crystal	symmetry	method	result
Zn<sub>2</sub>Ga<sub>8</sub>Al<sub>3</sub>	Cmmm, #65	r2SCAN	electrons per atom (filled shells, Al 3p) 1.9; band centre from the Fermi level (filled shells, Al 3p) -5.01 eV
Y<sub>2</sub>Pd<sub>4</sub>P<sub>3</sub>	I-4m2, #119	r2SCAN	electrons per atom (filled shells, Y 4d) 2.0; band centre from the Fermi level (filled shells, Y 4d) -3.18 eV; electrons per atom (filled shells, Pd 4d) 9.2; band centre from the Fermi level (filled shells, Pd 4d) -3.99 eV; electrons per atom (filled shells, P 3p) 3.8; band centre from the Fermi level (filled shells, P 3p) -4.55 eV